With revPBE+D3(BJ), we obtain for a 2D form of BiTeI (#156) (1-layer) a calculated minimum direct energy gap of 2.037 eV. When bulk BiTeI (P-3m1) is measured, the band gap is 0.38 eV. Calculations on the (112̄0) surface plane of In₃AsSb₂ (#156) (t_film = 9.0 Å) with DFT (PBEsol) yield an ionization energy of 4.69 eV. With DFT (PBE), we obtain for the (010) surface plane of BiSbO₄ (#65) (t_film = 11.2 Å) a specific surface energy of 0.37 J/m2. Calculations on the (010) surface plane of ordered Sn₀.₅Ge₀.₅S (#8) (t_film = 5.8 Å) with HSE06@PBE yield an ionization energy of 4.30 eV. With PBE+D3(BJ), we obtain for an I dopant on a Se site (ISe) in HfSSe (#10) (substitution level 1/8) a cell parameter a of 6.084 Å, a b of 3.657 Å, a c-axis length of 6.317 Å, an average distance from the impurity site to the 3 nearest atoms of 2.947 Å and a lattice volume change on a per-atom basis of 2.056 %. Calculations on a sheet of TiSn2S6 (C2/m) (2 layers) with DFT-LDA yield a conduction band minimum below the vacuum level of 6.18 eV. With DFT (PBE), we obtain for the (001) surface of Pd2Ni3 (Immm) (20.3 Å film) a specific surface energy of 1.56 J/m2. With DFT (PBE), we obtain for a 2D form of ZrSeTe (-2% in-plane biaxial strain) a DOS near E_F (about ±0.4 eV) of 0.273 states/eV per atom.